Computed values

gaseous RuCl(OH)⁺, cation of: chloro(hydroxo)ruthenium / ωB97M-V//ωB97X-D3(BJ) / ground-state spin multiplicity 4
gaseous TaO(NH2)2⁻, anion of: diamidooxotantalum / ωB97M-V//ωB97X-D3(BJ) / ground-state spin multiplicity 1
gaseous Rh(O2CH)2⁺, cation of: bis(formato)rhodium / ωB97M-V//ωB97X-D3(BJ) (remark: a ground state's spin is unsure) / ground-state spin multiplicity 1
gaseous Ru(CO)3(OH2)⁺, cation of: aquatricarbonylruthenium / ωB97M-V//ωB97X-D3(BJ) / ground-state spin multiplicity 2
gaseous Nb(NH2)2⁻, anion of: diamidoniobium / ωB97M-V//ωB97X-D3(BJ) / ground-state spin multiplicity 3
gaseous IrOBr2⁺, cation of: dibromooxoiridium / ωB97M-V//ωB97X-D3(BJ) / ground-state spin multiplicity 1
gaseous IrF / ωB97M-V//PBE0-D3(BJ) (remark: spin-orbit coupling is treated only roughly) / ground-state spin multiplicity 3
gaseous VCp, name: (cyclopentadienyl)vanadium / ωB97M-V//ωB97X-D3(BJ) / ground-state spin multiplicity 5